DFT results

Compound	Space group	Case	Method	Remark	Result
Cd5MgS9Se3Zn6	No. 8	two widely spaced dopants	HSE06	-	lattice parameter a 6.952 Å; b-axis length 12.04 Å; unit-cell edge length c 26.71 Å; shortest Mg···Mg pair distance d_min 7.569 Å
LaYBi2	R-3m	(11-20) surface, 11.3 Å film	LDA	-	theoretical energy gap 0.0 eV
GaInTi2(110)	No. 123	thickness t = 6.1 Å	PBEsol	-	γ_surf 1.6 J/m²
CuIrSc2	No. 225	-	r2SCAN+SOC	-	electronic density of states near the Fermi level (within about 0.4 eV) 0.537 states/eV per atom
Pt5Pd3	P4/mmm	-	EAM (force field)	-	C44 80.82 GPa; ν (Hill average) 0.392; vL (polycrystal) 4.431 km s⁻¹; isotropic aggregate VS 1.871 km s⁻¹; Debye characteristic temperature from elastic data 256.4 K
CuIr2Zn5	No. 139	neutral Ir_{Cu}, 32-site supercell, all Δμ = 0 relative to the elemental phases	PBEsol	doubtful	defect formation energy 0.2 eV
In2Te3Zr(010)	No. 12	thickness t = 6.4 Å	PET-OMat-S (machine-learned potential)	-	γ_surf 0.5 J/m²
AuRhSn2(10-10)	No. 164	thickness t = 10.8 Å	PBEsol	-	electronic density of states near the Fermi level (within about 0.2 eV) 0.490 states/eV per atom